monoclinic NbCeRa2O6 [C2/m]; r2SCAN+U; mean Bader charge (Ra) 1.62 e; mean Bader charge (Ce) 2.07 e; mean Bader charge (Nb) 2.86 e; mean Bader charge (O) -1.36 e